monoclinic (P21/c) Hf0.5Zr0.5O2 with Y on 6.25% of the cation sites, Gd on 6.25% of the cation sites and compensating vacancies on 3.12% of the O sites, stress-free, one quasi-random Hf14Zr14Y2Gd2O62 cell / HSE06 (remark: not checked against measurements) / mean high-frequency relative permittivity 4.27
elementary step PFO* + * → PF* + O* on Rh(211) / r²SCAN+rVV10//rev-vdW-DF2 (remark: the same calculation in rev-vdW-DF2 missed its lab check; the barrier may be too low, as DFT didn't follow the whole path; the slab's lower magnetic state isn't used) / reaction barrier measured from the adsorbed reactant 0.84 eV
gas-phase DEA reaction CrI2 + e⁻ → CrI⁻ + I / ωB97M-V//ωB97X-D3(BJ) (remark: not checked against measurements; a ground state's spin is unsure) / thermodynamic energy threshold E_thr at 0 K 1.05 eV
Co(0001) with an adatom, reaction Co(acac)* → Co(acac)(g) at the added Co atom (originally bonded to 3 Co), 1.31 nm² cell / rev-vdW-DF2//r²SCAN+rVV10 (remark: not checked against measurements; a state may be metastable; its electronic state is in doubt) / energy required for desorption of the etch product 3.42 eV